| Compound | Symmetry | Theory | Theoretical band gap [eV] |
|---|---|---|---|
| Cu2SrSnSe4 | I-42m, no. 121 | GW (G₀W₀@HSE06) | 1.1 |